Simulation summary

* C10H16O4 (P2_1): r2SCAN+rVV10 mean Bader basin volume (C) 7.7 Å³, mean Bader basin volume (H) 6.0 Å³, mean Bader basin volume (O) 15.6 Å³
* CoLaY (P2_1/m): r²SCAN mean Bader basin volume (La) 31.8 Å³, mean Bader basin volume (Y) 23.8 Å³, mean Bader basin volume (Co) 24.1 Å³
* AsCuIrO6 (C2/c): r2SCAN+U mean Bader basin volume (Cu) 9.6 Å³, mean Bader basin volume (Ir) 11.4 Å³, mean Bader basin volume (As) 6.0 Å³, mean Bader basin volume (O) 11.2 Å³
* Hg2UF6 (P-31m): r2SCAN+rVV10 mean Bader basin volume (Hg) 26.9 Å³, mean Bader basin volume (U) 15.1 Å³, mean Bader basin volume (F) 14.2 Å³
* C40H24N2Ni2O10 (P-1): r2SCAN+rVV10 mean Bader basin volume (N) 12.8 Å³, mean Bader basin volume (H) 6.2 Å³, mean Bader basin volume (Ni) 9.2 Å³, mean Bader basin volume (C) 10.3 Å³, mean Bader basin volume (O) 15.9 Å³
* AlPt2Zr (Pnma): r²SCAN mean Bader basin volume (Pt) 24.1 Å³, mean Bader basin volume (Zr) 13.6 Å³, mean Bader basin volume (Al) 5.5 Å³
* ZrCo2Zn (P4/mmm): r²SCAN mean Bader basin volume (Zr) 12.9 Å³, mean Bader basin volume (Co) 14.4 Å³, mean Bader basin volume (Zn) 13.5 Å³
* Cs5Rb3Cl8 (R-3m): r2SCAN+rVV10 mean Bader basin volume (Cs) 39.5 Å³, mean Bader basin volume (Rb) 29.6 Å³, mean Bader basin volume (Cl) 39.8 Å³
* Ca3PtZn (P21/c): r²SCAN mean Bader basin volume (Ca) 16.9 Å³, mean Bader basin volume (Pt) 43.5 Å³, mean Bader basin volume (Zn) 39.4 Å³
* GaMnZn2 (P4/mmm): r²SCAN mean Bader basin volume (Mn) 12.6 Å³, mean Bader basin volume (Zn) 13.8 Å³, mean Bader basin volume (Ga) 15.7 Å³
* BrRhS (F-43m): r²SCAN mean Bader basin volume (Rh) 15.0 Å³, mean Bader basin volume (S) 24.5 Å³, mean Bader basin volume (Br) 28.9 Å³
* Mo4Ti5Zn (P4/mmm): r²SCAN mean Bader basin volume (Ti) 10.8 Å³, mean Bader basin volume (Mo) 21.1 Å³, mean Bader basin volume (Zn) 18.9 Å³
* GaMnPd2 (I4/mmm): r²SCAN mean Bader basin volume (Pd) 17.5 Å³, mean Bader basin volume (Mn) 10.8 Å³, mean Bader basin volume (Ga) 12.7 Å³
* In3PaTe6Y2 (C2/m): r2SCAN+rVV10 mean Bader basin volume (Y) 17.0 Å³, mean Bader basin volume (In) 29.5 Å³, mean Bader basin volume (Pa) 24.3 Å³, mean Bader basin volume (Te) 42.6 Å³
* CuGe2IrSr (I-4m2): r²SCAN mean Bader basin volume (Sr) 17.8 Å³, mean Bader basin volume (Ir) 23.5 Å³, mean Bader basin volume (Cu) 14.3 Å³, mean Bader basin volume (Ge) 19.6 Å³
* Ag3AsS3 (R3c): r²SCAN mean Bader basin volume (Ag) 20.9 Å³, mean Bader basin volume (As) 20.5 Å³, mean Bader basin volume (S) 22.9 Å³
* Ti6PdIn (Pm-3): r²SCAN mean Bader basin volume (Ti) 13.8 Å³, mean Bader basin volume (Pd) 26.5 Å³, mean Bader basin volume (In) 26.5 Å³
* Ac2CeCs2S6 (C2/m): r2SCAN+rVV10 mean Bader basin volume (Cs) 39.4 Å³, mean Bader basin volume (Ce) 18.8 Å³, mean Bader basin volume (Ac) 25.4 Å³, mean Bader basin volume (S) 36.5 Å³
* RhTe8V3 (C2/m): r2SCAN+rVV10 mean Bader basin volume (Rh) 17.1 Å³, mean Bader basin volume (V) 11.2 Å³, mean Bader basin volume (Te) 32.5 Å³
* Be3(PO4)2·2H2O (C2/c): r²SCAN mean Bader basin volume (Be) 1.4 Å³, mean Bader basin volume (H) 1.9 Å³, mean Bader basin volume (P) 2.7 Å³, mean Bader basin volume (O) 15.6 Å³
* C14H19BO4 (P2_1): r2SCAN+rVV10 mean Bader basin volume (C) 9.6 Å³, mean Bader basin volume (H) 6.8 Å³, mean Bader basin volume (B) 2.2 Å³, mean Bader basin volume (O) 16.2 Å³
* PdRh2Si (P4/mmm): r²SCAN mean Bader basin volume (Rh) 15.2 Å³, mean Bader basin volume (Pd) 15.8 Å³, mean Bader basin volume (Si) 8.1 Å³
* CoPtRh4 (P4/mmm): r²SCAN mean Bader basin volume (Co) 10.4 Å³, mean Bader basin volume (Rh) 14.0 Å³, mean Bader basin volume (Pt) 15.4 Å³
* Al2RhV (P4/mmm): r²SCAN mean Bader basin volume (V) 14.6 Å³, mean Bader basin volume (Rh) 23.1 Å³, mean Bader basin volume (Al) 9.2 Å³